1. InGaZnO4 (amorphous, quench rate = 270 K/ps), In atom (with a share of the trapped electrons; neighbours O at 2.10, 2.13, 2.31 and 2.34 Å; nearest metal Zn at 2.85 Å; 2.83 Å from the defect) at interstitial H (charge -1; as a hydroxyl; nearest metals Zn at 2.5 Å, Ga at 2.6 Å, Zn at 2.6 Å, Ga at 2.8 Å and In at 2.8 Å): HSE06 ΔSCF on r2SCAN geometries (remark: not checked against measurements; a learned potential made the glass; it may ionize in a larger cell; metals trap two of the electrons, and in HSE06 such forms are almost never as stable as charge +1; without the cell's charged background, about 0.2 eV higher per unit of positive charge) In 3d BE shift vs. mean In BE of the defect-free film -0.90 eV